IrZn/a-HfO₂ stack by DFT-r2SCAN (remark: a learned potential made the glass; this method failed a lab check: effective work function on HfO₂) → effective work function 4.00 eV
V on amorphous HfO2 by DFT-r2SCAN (remark: a learned potential made the glass; this method failed a lab check: effective work function on HfO₂) → effective work function 3.75 eV
TaTc/a-HfO₂ stack by DFT-r2SCAN (remark: a learned potential made the glass; this method failed a lab check: effective work function on HfO₂) → effective work function 3.88 eV
Ca3W on amorphous HfSiO4 by DFT-r2SCAN (remark: a learned potential made the glass; this method failed a lab check: effective work function on HfO₂) → effective work function 3.53 eV
AuLa/a-SiO₂ stack by DFT-r2SCAN (remark: a learned potential made the glass) → effective work function 3.26 eV, work function of the parted electrode 2.59 eV, unrelaxed work of separation 2.00 J/m²
CoLu/a-Al₂O₃ stack by DFT-r2SCAN (remark: a learned potential made the glass; this method failed a lab check: effective work function on HfO₂) → effective work function 3.35 eV
GaLa/a-HfO₂ stack by DFT-r2SCAN (remark: a learned potential made the glass; this method failed a lab check: effective work function on HfO₂) → effective work function 3.24 eV
MoPt on amorphous HfSiO4 by DFT-r2SCAN (remark: a learned potential made the glass; this method failed a lab check: effective work function on HfO₂) → effective work function 4.60 eV
Au on amorphous HfSiO4 by DFT-r2SCAN (remark: a learned potential made the glass; this method failed a lab check: effective work function on HfO₂) → effective work function 5.00 eV
Co₃Ni/a-Al₂O₃ stack by DFT-r2SCAN (remark: a learned potential made the glass; this method failed a lab check: effective work function on HfO₂) → effective work function 4.44 eV
VZn on amorphous Al2O3 by DFT-r2SCAN (remark: a learned potential made the glass; this method failed a lab check: effective work function on HfO₂) → effective work function 3.86 eV
Ir₃Ba/a-HfO₂ stack by DFT-r2SCAN (remark: a learned potential made the glass; this method failed a lab check: effective work function on HfO₂) → effective work function 3.77 eV
AlGa/a-ZrO₂ stack by DFT-r2SCAN (remark: a learned potential made the glass; this method failed a lab check: effective work function on HfO₂) → effective work function 3.75 eV
Ba₃Ca/a-ZrO₂ stack by DFT-r2SCAN (remark: a learned potential made the glass; this method failed a lab check: effective work function on HfO₂) → effective work function 3.57 eV
Ti₃Hf/a-HfSiO₄ stack by DFT-r2SCAN (remark: a learned potential made the glass; this method failed a lab check: effective work function on HfO₂) → effective work function 3.90 eV
HfSi₃/a-Al₂O₃ stack by DFT-r2SCAN (remark: a learned potential made the glass; this method failed a lab check: effective work function on HfO₂) → effective work function 4.02 eV